## Hf<sub>2</sub>TiNbN<sub>4</sub> (R3m, No. 160)
DFT-PBEsol results
average DOS within approximately ±0.2 eV of the Fermi level: 0.370 states/eV per atom

## Ta<sub>3</sub>V<sub>2</sub>N<sub>5</sub> (Amm2, No. 38)
optB88-vdW results
average DOS within approximately ±0.2 eV of the Fermi level: 0.102 states/eV per atom

## Ge<sub>2</sub>SbGaTe<sub>5</sub> (P3m1, No. 156), under biaxial strain of -0.75% in the (0001) plane
revPBE results
average DOS within approximately ±0.2 eV of the Fermi level: 0.299 states/eV per atom

## Zr<sub>2</sub>S<sub>2</sub>SeTe (P3m1, No. 156)
optB88-vdW results
average DOS within approximately ±0.2 eV of the Fermi level: 0.219 states/eV per atom

## Ru<sub>7</sub>Ir<sub>3</sub> (P-6m2, No. 187)
DFT-PBE results
average DOS within approximately ±0.2 eV of the Fermi level: 0.846 states/eV per atom

## ScTaGa<sub>2</sub>As<sub>2</sub> (F222, No. 22)
PBE+SOC results
average DOS within approximately ±0.2 eV of the Fermi level: 0.393 states/eV per atom

## Nb<sub>3</sub>Mo<sub>2</sub>CN<sub>4</sub> (Amm2, No. 38), under biaxial strain of +1.5% in the (001) plane
DFT-PBE results
average DOS within approximately ±0.2 eV of the Fermi level: 0.224 states/eV per atom
ΔE vs. the undeformed cell: 10.62 meV/atom
⟨σ<sub>∥</sub>⟩ (tension positive): 10.62 GPa

## InGaBi<sub>2</sub> (R3m, No. 160), under biaxial strain of +1.6% in the (0001) plane
DFT-PBE results
average DOS within approximately ±0.2 eV of the Fermi level: 0.110 states/eV per atom